DFT results

Crystal	Case	Functional	Remark	Result
Al(CH3)3Cl on Ru(0001)	-	rev-vdW-DF2	this method missed its lab check; a bond is so stretched that an adsorbate may be little more than its pieces; some starts fell apart, so it may be short-lived	ΔE_form (ref. Al(s), CH4(g), HCl(g), H2(g)) -1.87 eV
one F atom replacing one O atom in a-InGaZnO4 cooled at a rate of 3 K ps⁻¹	O site, original bond lengths Ga–O 1.90 Å, Zn–O 1.92 and 2.01 Å, In–O 2.30 Å, E_F at the CBM, referenced to ½F2 and ½O2	HISS	a learned potential made the glass; not checked against measurements; one site in one model; a lower form of another sort isn't counted	charged-state formation energy (q = -1) 1.66 eV
Mo(CH3NCH2)(N(CH3)2)3 adsorbed on Mo(110)	-	rev-vdW-DF2	this method missed its lab check	ΔE_form (ref. Mo(s), CH4(g), NH3(g), H2(g)) 4.69 eV
SiF3 on Ir(211)	-	RPBE//rev-vdW-DF2	the same calculation in rev-vdW-DF2 missed its lab check	formation energy relative to HF(g), SiH4(g) and H2(g) -4.38 eV
Rh(CH2CHCCH2)Cp adsorbed on Rh(111)	-	optB88-vdW//rev-vdW-DF2	the same calculation in rev-vdW-DF2 missed its lab check	E_f [reference phases: Rh(s), CH4(g), H2(g)] 7.97 eV